DFT results

Within DFT (PBEsol), Ir₃ZnIn₂ (P3̄m1) is found to have a D_calc of 15.54 g cm⁻³ and a DOS at EF of 0.206 per eV per atom.
Within DFT (r2SCAN), Mg2Pt (I4/mcm) is found to have a D_calc of 7.18 g cm⁻³, a decomposition energy ΔEd (compound minus competing phases) of -33 meV/atom and a DOS at EF of 0.23 per eV per atom.
Within DFT (r2SCAN), SbBO₃ (Cc) is found to have a D_calc of 3.94 g cm⁻³, a decomposition energy ΔEd (compound minus competing phases) of 50 meV/atom and an E_coh of 5.39 eV/atom.
Within DFT (r2SCAN), V₃Ni₄P₄ (Pm) is found to have a D_calc of 6.25 g cm⁻³, an E_coh of 4.97 eV/atom and a DOS at EF of 0.334 per eV per atom.
Ni₃Pd₃Ge₂As (P6̄2m) was studied in DFT-LDA, where its D_calc equals 10.28 g cm⁻³ and its DOS at EF equals 0.21 per eV per atom.
NaLi₃Ge₂ (P6₃/mmc) was studied in DFT (r2SCAN), where its D_calc equals 2.78 g cm⁻³, its decomposition energy ΔEd (compound minus competing phases) equals 64 meV/atom, its E_coh equals 2.55 eV/atom and its DOS at EF equals 0.27 per eV per atom.
Within DFT (r2SCAN), BaAu4Sb2 (R-3m) is found to have a D_calc of 11.21 g cm⁻³, a decomposition energy ΔEd (compound minus competing phases) of 86 meV/atom, an E_coh of 3.37 eV/atom and a DOS at EF of 0.22 per eV per atom.
TlAg(CN)₂ (P4/mmm) was studied in DFT (r2SCAN), where its D_calc equals 4.82 g cm⁻³, its decomposition energy ΔEd (compound minus competing phases) equals 348 meV/atom and its E_coh equals 4.62 eV/atom.
Within optB86b-vdW, SrMgH₂F₂ (Cmc2₁) is found to have a D_calc of 3.21 g cm⁻³ and a decomposition energy ΔEd (compound minus competing phases) of 25 meV/atom.
Within DFT (r2SCAN), Pr2CuTl (Fm-3m) is found to have a D_calc of 8.37 g cm⁻³, a decomposition energy ΔEd (compound minus competing phases) of 109 meV/atom and a DOS at EF of 0.89 per eV per atom.
BiAl₂Se₄ (P4/nnc) was studied in r2SCAN+rVV10, where its D_calc equals 5.09 g cm⁻³, its decomposition energy ΔEd (compound minus competing phases) equals -38 meV/atom and its E_coh equals 3.83 eV/atom.
KHg₂ (Imma) was studied in DFT (r2SCAN), where its D_calc equals 7.68 g cm⁻³, its decomposition energy ΔEd (compound minus competing phases) equals -15 meV/atom, its E_coh equals 0.89 eV/atom and its DOS at EF equals 0.54 per eV per atom. Experimentally, it has a density of 7.95 g/cm³ (α, KHg2 type, orthorhombic).
Within DFT (r2SCAN), TiMoSi₄ (F222) is found to have a D_calc of 5.19 g cm⁻³, a decomposition energy ΔEd (compound minus competing phases) of 36 meV/atom, an E_coh of 5.30 eV/atom and a DOS at EF of 0.28 per eV per atom.
Within r2SCAN+rVV10, Ba₂ZrTiS₆ (P2₁/c) is found to have a D_calc of 4.29 g cm⁻³, a decomposition energy ΔEd (compound minus competing phases) of 25 meV/atom and an E_coh of 5.43 eV/atom.
alpha-LaS₂ (P2₁/c) was studied in r2SCAN+rVV10, where its D_calc equals 4.88 g cm⁻³, its decomposition energy ΔEd (compound minus competing phases) equals -12 meV/atom and its E_coh equals 5.64 eV/atom. Experiment gives LaS2 (phase not stated) a density of 4.83 g/cm³ (293 K) and a cohesive energy of 377.81 kcal/mol.
KZnGaCl4 (Pnma) was studied in DFT (r2SCAN), where its D_calc equals 2.57 g cm⁻³, its decomposition energy ΔEd (compound minus competing phases) equals 62 meV/atom and its E_coh equals 2.95 eV/atom.
ZnSO₄ (I4̄) was studied in r2SCAN+rVV10, where its D_calc equals 3.16 g cm⁻³ and its E_coh equals 4.27 eV/atom. When ZnSO4 (Pnma) is measured, the cohesive energy is 2389 kJ/mol (standard enthalpy of atomisation at 298 K). When ZnSO4 (zinkosite, Pnma) is measured, the density is 3.883 g/cm³ (298 K).
LiYPb (F4̄3m) was studied in DFT (r2SCAN), where its D_calc equals 6.91 g cm⁻³, its decomposition energy ΔEd (compound minus competing phases) equals 212 meV/atom, its E_coh equals 3.31 eV/atom and its DOS at EF equals 0.12 per eV per atom.
Within DFT (r2SCAN), Sm₄O₄Se₃ (Amm2) is found to have a D_calc of 7.09 g cm⁻³ and a decomposition energy ΔEd (compound minus competing phases) of -13 meV/atom. Measurements on Sm4O4Se3 (phase not stated) find a density of 7.08 g/cm³ (directly measured density).
Within DFT (r2SCAN), LaIr (Pnma) is found to have a D_calc of 11.45 g cm⁻³, an E_coh of 6.25 eV/atom and a DOS at EF of 0.29 per eV per atom.
LaAgNb₄O₁₂ (P1) was studied in DFT (r2SCAN), where its D_calc equals 5.53 g cm⁻³, its decomposition energy ΔEd (compound minus competing phases) equals 23 meV/atom and its E_coh equals 6.53 eV/atom.
SrZn₂O₃ (Cmc2₁) was studied in DFT (PBEsol), where its D_calc equals 5.26 g cm⁻³.
Within DFT (r2SCAN), Cs4PtH4 (I4/mmm) is found to have a D_calc of 4.65 g cm⁻³, a decomposition energy ΔEd (compound minus competing phases) of 50 meV/atom and an E_coh of 2.30 eV/atom.
Within DFT (r2SCAN), Li3Ti2GeB3O12 (I-4) is found to have a D_calc of 3.12 g cm⁻³, a decomposition energy ΔEd (compound minus competing phases) of 55 meV/atom and an E_coh of 5.99 eV/atom.